GaN, V$_{N}$-Mg$_{Ga}$ pair, charge +1, spin 1/2, about Cs symmetry, nucleus: Ga with 3 N at 1.89 Å, 3.55 Å from the atom with the most spin by DD-PBE0 on HSE06 geometries (remark: this charge is never the stable one) → ⁶⁹Ga quadrupole coupling constant 88.7 MHz, site spin magnetisation (Voronoi-cell integration) 0.135 electrons